Calculated properties

[HISS] CuF3, Br substituting for F (Br_{F}) in a sheet, site fraction 1/24: computed widest DOS gap near the Fermi level E_F = 2.595 eV, computed E_gap (HOMO-LUMO) = 2.595 eV, total magnetic moment per cell = 16 μB, largest single-site spin moment (m_max) = 1.336 μB
[r2SCAN meta-GGA] MnCo2Al [Fm-3m], (110) surface, 6.0 Å film: computed band gap = 0.00 eV